{"formula": "tetragonal ordered LiIn₀.₅Al₀.₅S₂", "sg": "No. 82", "xc": "vdW-DF2", "calculated band gap [eV]": 2.46}
{"formula": "orthorhombic CdRb₂FCl₃", "sg": "No. 71", "xc": "GGA-PBEsol", "CBM effective mass [mₑ]": 0.46}